HfPt₂ in Cmcm | DFT-r2SCAN | incompressibility 200 GPa
F₆MnZn₂ in R3 | r2SCAN+U | linear pressure coefficient of Eg 3.5 meV/GPa | calculated band gap volume deformation potential -0.20 eV | calculated volume deformation potential of the minimum direct band gap -0.20 eV | d ln μ/d ln V of the magnetic moment μ 0.00 | bulk modulus 58.7 GPa
Cu₂ScY₃ in Pmc2₁ | DFT-r2SCAN | ΔHf -0.1 eV atom⁻¹
CuTaS2 in P63/mmc | DFT-r2SCAN | ε′(633 nm) 13 | imaginary relative permittivity (2nk) at 633 nm 13
AuGeSi₂Sr₂ in Fmmm | DFT-r2SCAN | per-atom electron population of the occupied Au(5d) states 9.7 | normalized first moment of the occupied Au 5d projected density of states about EF -5.38 eV | per-atom electron population of the occupied Ge(4s) states 1.5 | normalized first moment of the occupied Ge 4s projected density of states about EF -9.01 eV | per-atom electron population of the occupied Ge(4p) states 3.5 | normalized first moment of the occupied Ge 4p projected density of states about EF -2.93 eV
Ba₂NpRb₃Te₆ in C2/m | r2SCAN+rVV10 | me* 1.80 m0
BiCa₂O₆Rb₃ in C2/m | DFT-r2SCAN | 11 component of the elastic stiffness tensor in Voigt notation 147 GPa | 12 component of the elastic stiffness tensor in Voigt notation 45.8 GPa | 13 component of the elastic stiffness tensor in Voigt notation 33.7 GPa | 22 component of the elastic stiffness tensor in Voigt notation 147 GPa | 23 component of the elastic stiffness tensor in Voigt notation 33.9 GPa | 33 component of the elastic stiffness tensor in Voigt notation 144 GPa
Ca₈Mg in I4/mmm | DFT-r2SCAN (remark: metallic, and in good metals electrons carry most of the heat) | Pugh's ductility index (B/G) 1.91 | longitudinal elastic wave velocity (vl) 4.49 km s⁻¹ | shear-wave speed cs 2.49 km s⁻¹ | mean sound velocity vm 2.78 km s⁻¹ | Debye temperature θD 241 K | lower limit of lattice thermal conductivity 0.45 W m⁻¹ K⁻¹
C₁₂H₁₄CuN₄O₄ in P2₁ | r2SCAN+rVV10 | 46 component of the elastic stiffness tensor in Voigt notation 0.2 GPa
CeZnSbN in P4/nmm | DFT-HSE06 | calculated band gap 0.3 eV
S₄SnTe in P2/m | r2SCAN + SOC | Eg (r2SCAN+SOC) 0.89 eV
C15 Co₂Yb | DFT-r2SCAN | ħω_p 3.49 eV | RMS Fermi velocity 2.60 ×10⁵ m/s | product of resistivity and mean free path 14.0 ×10⁻¹⁶ Ω m² | transport spin polarization 49 %
Y2Co5Ga2 in R-3m | DFT-r2SCAN | density of states at the Fermi level 0.60 per eV per atom
MgPd₄YZn₂ in R-3m | DFT-r2SCAN | average Bader charge of Y 1.74 e | average Bader charge of Mg 1.60 e | average Bader charge of Pd -0.95 e | average Bader charge of Zn 0.23 e
Cu₅FePd₆ in Cmmm | DFT-r2SCAN | volume 13 Å³/atom
Cu₂Ga₂LaMg in P-3m1 | DFT-r2SCAN | λ at the reflectance dip 580 nm | reflectivity at the dip 46 %